HSE gives a CsBeAsO4(110) slab (Pna21, #33) (a half layer of O termination above 2 Cs, from the bulk band edges) an E_vac − E_CBM of 1.00 eV.
r²SCAN predicts that a CaAs2O6(10-10) slab (P-31m, #162) (2 O termination above As, from the bulk band edges) has an E_vac − E_CBM of 4.70 eV.
HSE gives a KTlO2(10-14) slab (R-3m, #166) (O termination above KTl, from the bulk band edges) an E_vac − E_CBM of 3.23 eV.
HSE gives the (100) surface of cubic SrHfO3 (Pm-3m) (ending in HfO2 over SrO, from the bulk band edges) an E_vac − E_CBM of 0.42 eV.
r²SCAN gives a La3FeSiS7(10-10) slab (P63, #173) (a half layer of Fe termination above S, from the bulk band edges) an E_vac − E_CBM of 3.24 eV.
HSE gives a Gd2WO6(120) slab (P212121, #19) (2 O termination above O, from the bulk band edges) an E_vac − E_CBM of 2.83 eV.
HSE gives a CuAlTeS(110) slab (Cc, #9) (Cu termination above Te and Cu, from the bulk band edges) an E_vac − E_CBM of 3.07 eV.
HSE gives a SrNb8O14(110) slab (Pbam, #55) (Sr2O2 termination above Nb, from the bulk band edges) an E_vac − E_CBM of 2.80 eV.
Experimentally, CdTe (cubic, F-43m) has an electron affinity of 4.28 eV. HSE predicts that a cubic CdTe(110) slab (CdTe termination above CdTe, from the bulk band edges) has an E_vac − E_CBM of 4.16 eV.
r²SCAN gives an orthorhombic MgGeN2(110) slab (Pna21, #33) (MgN termination above Mg, from the bulk band edges) an E_vac − E_CBM of 2.09 eV.
HSE gives the (110) surface of FeSnF6 (P-1) (ending in F over 2 F, from the bulk band edges) an E_vac − E_CBM of 4.85 eV.
r²SCAN predicts that a Ba3CaO4(100) slab (Amm2, #38) (Ba2O2 termination above BaCaO2, from the bulk band edges) has an E_vac − E_CBM of -0.08 eV.
r²SCAN gives the (100) surface of CrThS3 (Pnma) (ending in 2 S over Th and S, from the bulk band edges) an E_vac − E_CBM of 3.76 eV.
HSE predicts that a CaTiF6(100) slab (Fm-3m, #225) (F termination above CaTiF4, from the bulk band edges) has an E_vac − E_CBM of 4.03 eV.
r²SCAN gives a chalcopyrite BeSiN2(101) slab (a half layer of N termination above Be, N and Si, from the bulk band edges) an E_vac − E_CBM of 3.94 eV.
r²SCAN+rVV10 predicts that the (010) surface of MgCdTe2 (Pmn21) (ending in CdTe over CdTe, from the bulk band edges) has an E_vac − E_CBM of 3.76 eV.
r²SCAN+U predicts that a Cr2SnTeO8(010) slab (Cmmm, #65) (2 O termination above Cr2SnTeO4, from the bulk band edges) has an E_vac − E_CBM of 5.56 eV.
HSE predicts that an Ag2CdSiTeS3(110) slab (Cm, #8) (a half layer of Cd termination above S, from the bulk band edges) has an E_vac − E_CBM of 4.36 eV.
r²SCAN predicts that a melilite-type Ba2MgGe2O7(001) slab (2 Ba termination above 2 O, from the bulk band edges) has an E_vac − E_CBM of -0.79 eV.
r²SCAN+rVV10 predicts that a SrBi2SnS6(10-11) slab (R3, #146) (a half layer of S termination above Bi, S and S, from the bulk band edges) has an E_vac − E_CBM of 4.51 eV.
r²SCAN+rVV10 predicts that the (20-1) surface of CsAg3Se2 (C2/m) (ending in Ag over AgSe, from the bulk band edges) has an E_vac − E_CBM of 3.87 eV.
r²SCAN gives a luzonite Ga3AlAs4(100) slab (P-43m, #215) (a half layer of Ga termination above 2 As, from the bulk band edges) an E_vac − E_CBM of 3.67 eV.
r²SCAN gives a BaO3(011) slab (Aea2, #41) (a half layer of O termination above Ba, from the bulk band edges) an E_vac − E_CBM of 0.92 eV.
HSE predicts that a C6H8KN5O2(10-1) slab (C2/c, #15) (a half layer of K termination above 2 H, from the bulk band edges) has an E_vac − E_CBM of 1.47 eV.